When CsNa2InCl6 (space group R3) is calculated with PET-OMat-S (machine-learned potential), the elastic constant C44 is 4.56 GPa, the Poisson's ratio (Voigt–Reuss–Hill average) is 0.336, the polycrystalline longitudinal elastic wave velocity vl is 2.772 km/s, the isotropic aggregate VS is 1.376 km/s and the θD from the mean sound velocity is 147.4 K.

We ran PET-OMat-S (machine-learned potential) on AgPtW (space group P4/nmm, no. 129) and found that its elastic constant C44 is 54.02 GPa, its Poisson's ratio (Voigt–Reuss–Hill average) is 0.336, its polycrystalline longitudinal elastic wave velocity vl is 3.945 km/s, its isotropic aggregate VS is 1.961 km/s and its θD from the mean sound velocity is 258.2 K.

When InZnAu (space group F-43m, no. 216) is calculated with PBEsol, the elastic constant C44 is 16.94 GPa, the Drude plasma energy ħω_p averaged over directions is 8.480 eV, the bulk resistivity × MFP, directional mean is 9.003 10⁻¹⁶ Ω m², the Poisson's ratio (Voigt–Reuss–Hill average) is 0.425, the polycrystalline longitudinal elastic wave velocity vl is 3.222 km/s and the isotropic aggregate VS is 1.163 km/s.

We ran PET-OMat-S (machine-learned potential) on InAl3B2As6 (space group P3m1) and found that its elastic constant C44 is 34.43 GPa, its Poisson's ratio (Voigt–Reuss–Hill average) is 0.274, its empirical-model Hv is 5.791 GPa, its polycrystalline longitudinal elastic wave velocity vl is 5.314 km/s, its isotropic aggregate VS is 2.964 km/s and its θD from the mean sound velocity is 355.3 K.

When Al₄Pd₅Ag (space group P4/mmm, no. 123) is calculated with PET-OMat-S (machine-learned potential), the elastic constant C44 is 69.12 GPa, the Poisson's ratio (Voigt–Reuss–Hill average) is 0.358, the polycrystalline longitudinal elastic wave velocity vl is 4.827 km/s, the isotropic aggregate VS is 2.269 km/s and the θD from the mean sound velocity is 308.7 K.

When GaAg₂Zr (space group I4/mmm, no. 139) is calculated with PET-OMAD-S (machine-learned potential), the elastic constant C44 is 23.07 GPa, the Poisson's ratio (Voigt–Reuss–Hill average) is 0.397, the polycrystalline longitudinal elastic wave velocity vl is 3.863 km/s, the isotropic aggregate VS is 1.597 km/s and the θD from the mean sound velocity is 206.6 K.

When AlGaAg₂S₄ (space group I-4, no. 82) is calculated with PET-OMAD-S (machine-learned potential), the elastic constant C44 is 22.01 GPa, the Poisson's ratio (Voigt–Reuss–Hill average) is 0.373, the polycrystalline longitudinal elastic wave velocity vl is 4.670 km/s, the isotropic aggregate VS is 2.102 km/s and the θD from the mean sound velocity is 256.5 K.

When BaLaCuS4 (space group I4mm) is calculated with MACE-MPA-0 (machine-learned potential), the elastic constant C44 is 26.24 GPa, the Poisson's ratio (Voigt–Reuss–Hill average) is 0.323, the polycrystalline longitudinal elastic wave velocity vl is 4.437 km/s, the isotropic aggregate VS is 2.271 km/s and the θD from the mean sound velocity is 266.9 K.

We ran MACE-MPA-0 (machine-learned potential) on FeMn₂Nb₃ (space group P4/mmm, no. 123) and found that its elastic constant C44 is 64.48 GPa, its Poisson's ratio (Voigt–Reuss–Hill average) is 0.342, its polycrystalline longitudinal elastic wave velocity vl is 6.027 km/s, its isotropic aggregate VS is 2.954 km/s and its θD from the mean sound velocity is 405.4 K.

We ran PET-OMat-S (machine-learned potential) on InMn₂Ge (space group P4/mmm, no. 123) and found that its elastic constant C44 is 32.34 GPa, its Poisson's ratio (Voigt–Reuss–Hill average) is 0.392, its polycrystalline longitudinal elastic wave velocity vl is 3.566 km/s, its isotropic aggregate VS is 1.505 km/s and its θD from the mean sound velocity is 204.4 K.

We ran MACE-MPA-0 (machine-learned potential) on Ti2VB6 (space group P6/mmm) and found that its elastic constant C44 is 284.6 GPa, its Poisson's ratio (Voigt–Reuss–Hill average) is 0.161, its polycrystalline longitudinal elastic wave velocity vl is 11.80 km/s, its isotropic aggregate VS is 7.497 km/s and its θD from the mean sound velocity is 1212 K.

When Ga₂Sc₂LuN₅ (space group R-3m, no. 166) is calculated with PET-OMAD-S (machine-learned potential), the elastic constant C44 is 82.70 GPa, the Poisson's ratio (Voigt–Reuss–Hill average) is 0.279, the polycrystalline longitudinal elastic wave velocity vl is 6.742 km/s, the isotropic aggregate VS is 3.732 km/s and the θD from the mean sound velocity is 560.8 K.

When Al₄CoLaGe₂ (space group R-3m, no. 166) is calculated with SevenNet-l3i5 (machine-learned potential), the elastic constant C44 is 31.26 GPa, the Poisson's ratio (Voigt–Reuss–Hill average) is 0.345, the polycrystalline longitudinal elastic wave velocity vl is 5.169 km/s, the isotropic aggregate VS is 2.517 km/s and the θD from the mean sound velocity is 310.8 K.

When MgHg₆S₂Se₅ (space group R3m, no. 160) is calculated with MACE-MPA-0+D3(BJ) (machine-learned potential), the elastic constant C44 is 9.08 GPa, the Poisson's ratio (Voigt–Reuss–Hill average) is 0.391, the polycrystalline longitudinal elastic wave velocity vl is 2.956 km/s, the isotropic aggregate VS is 1.251 km/s and the θD from the mean sound velocity is 138.5 K.

When In₂GaBAs₄ (space group P3m1, no. 156) is calculated with PBEsol, the elastic constant C44 is 27.09 GPa, the Poisson's ratio (Voigt–Reuss–Hill average) is 0.301, the empirical-model Hv is 4.555 GPa, the polycrystalline longitudinal elastic wave velocity vl is 4.389 km/s, the isotropic aggregate VS is 2.341 km/s and the θD from the mean sound velocity is 273.8 K.

We ran PBEsol on In₆P₃AsSb₂ (space group P3m1, no. 156) and found that its elastic constant C44 is 22.16 GPa, its Poisson's ratio (Voigt–Reuss–Hill average) is 0.302, its empirical-model Hv is 3.726 GPa, its polycrystalline longitudinal elastic wave velocity vl is 4.058 km/s, its isotropic aggregate VS is 2.160 km/s and its θD from the mean sound velocity is 234.4 K.